[PBE] GeSi2O6 (No. 21), +2% [001] uniaxial strain, lateral dimensions fixed (remark: doubtful): minimum first-shell coordination distance d_min of Ge = 1.767 Å, longest center-to-vertex distance in the Ge coordination polyhedron = 1.767 Å
[PBEsol] NiPdGeSi (No. 6): minimum first-shell coordination distance d_min of Ge = 2.383 Å, longest center-to-vertex distance in the Ge coordination polyhedron = 2.799 Å
[r2SCAN+rVV10] Ge2OF2 (C2/m), -1.5% biaxial strain in the (001) plane, other dimensions held: minimum first-shell coordination distance d_min of Ge = 1.890 Å
[PBEsol] SnGeBi2Te5 (No. 8): minimum first-shell coordination distance d_min of Ge = 2.824 Å, longest center-to-vertex distance in the Ge coordination polyhedron = 3.149 Å